DFT results

- Yb4AmO(BO3)3 (Cm, No. 8): r2SCAN calculated band gap in the presence of spin-orbit coupling 0.00 eV